{"compound": "orthorhombic FePd3Ag", "space_group": "Cmcm", "method": "PBEsol+DMFT", "maximum PM-phase persistent d-shell moment [μB]": 3.030, "largest instantaneous d-electron local moment [μB]": 3.119}
{"compound": "trigonal CrMo2O8", "space_group": "P-3m1", "method": "PBEsol+DMFT", "maximum PM-phase persistent d-shell moment [μB]": 1.896, "largest instantaneous d-electron local moment [μB]": 2.285}
{"compound": "cubic perovskite SrFeO3", "space_group": "Pm-3m", "system": "-1% biaxial strain in the (001) plane", "method": "PBEsol+DMFT", "maximum PM-phase persistent d-shell moment [μB]": 3.693, "largest instantaneous d-electron local moment [μB]": 3.862}
{"compound": "monoclinic Ti2Zr2Se7Te", "space_group": "Pm", "method": "PBEsol+DMFT", "maximum PM-phase persistent d-shell moment [μB]": 0.063, "largest instantaneous d-electron local moment [μB]": 1.492, "quasiparticle mass enhancement": 1.081}